DFT results

HSE06 gives tetragonal Lu2O2ICl (No. 99) a calculated minimum direct energy gap of 4.48 eV.

r2SCAN gives tetragonal Ni2AlSi (No. 123) a phonon-limited resistivity at 300 K along the most conductive direction (r2SCAN) of 7.01 uOhm cm, a ρ_max/ρ_min over crystal directions in r2SCAN of 1.23, a ρph(77 K) from Ziman's formula with r2SCAN of 1.00 uOhm cm, a r2SCAN relative temperature coefficient of the electron-phonon resistivity, d(ln ρ)/dT, at 300 K of 0.38 % per K, a τ_Drude (300 K, r2SCAN) of 16.5 fs and a Drude plasma frequency calculated with r2SCAN of 6.29 eV.

GW (G₀W₀@r²SCAN) predicts that orthorhombic Cs2PdSb2 (No. 63) (start: r²SCAN) has a calculated band gap of 1.5 eV.

PBEsol predicts that tetragonal AcRu2Ge2 (No. 139) has a ρph(300 K) along the most conductive axis of 9.24 uOhm cm, a ratio of the resistivity along the least conductive direction to that along the most conductive of 2.92, an electron-phonon resistivity at 77 K in the Ziman approximation of 2.83 uOhm cm, a temperature coefficient of the phonon-limited resistivity at 300 K of 0.36 % per K, a Drude scattering time τ at 300 K of 19.0 fs and a ħω_p (PBEsol) of 3.96 eV.

r²SCAN+rVV10 gives monoclinic HgCdS2 (No. 15) (remark: without LO-TO splitting) a highest phonon wavenumber at q = 0 (without LO–TO splitting) of 359 cm-1.

r2SCAN gives rhombohedral RbScTe2 (No. 166) a magnetic moment of 0.0 Bohr magnetons per atom.

rev-vdW-DF2 predicts that orthorhombic indium(I) chloride (InCl) (No. 63) has a magnetic moment of 0.0 Bohr magnetons per atom.

r²SCAN+rVV10 gives triclinic ZnP3S3 (No. 2) a calculated Kane energy EP of the lowest direct interband transition of 2.75 eV.